Computed values

According to HSE06 on r2SCAN geometries, an O atom (bonded to 1 Ga and 2 Zn at 1.79 to 2.05 Å) in InGaZnO4 in the amorphous phase (defect-free, quenched sample 3) (remark: such values missed their lab check; a learned potential made the glass; the sign means little, as η is near 1) has a ¹⁷O QCC (C_Q) of 4.56 MHz.